DFT results

monoclinic HgPt2I6 (P21/c, monoclinic)
functional: r2SCAN+rVV10
net spin moment: 0.00 μ_B/atom

monoclinic Fe6BC (P21/m, monoclinic)
functional: r2SCAN
formation energy from the elements: 0.00 eV per atom